At the r2SCAN+rVV10 level, the platinum iridium telluride PtIrTe6 (#148) shows a second-order elastic constant C11 of 143 GPa, a second-order elastic constant C12 of 44.7 GPa, a second-order elastic constant C13 of 58.7 GPa, a second-order elastic constant C33 of 111 GPa, a second-order elastic constant C44 of 31.4 GPa and a second-order elastic constant C14 of 7.4 GPa.